Calculated properties

compound, symmetry, theory, remark, heat of formation [eV per atom]
Co2NiSi2, P3m1, RPA@PBEsol, doubtful: it includes the strain energy of another functional's geometry, 0.03
InGa5P2Sb4, P3m1, DFT (LDA), doubtful: it includes the strain energy of another functional's geometry, -0.11
Ir3Au5, P4/mmm, DFT-PBEsol, -, 0.39
orthorhombic MnSn6, "Cmcm, orthorhombic", DFT-r2SCAN, doubtful: it includes the strain energy of another functional's geometry, 0.24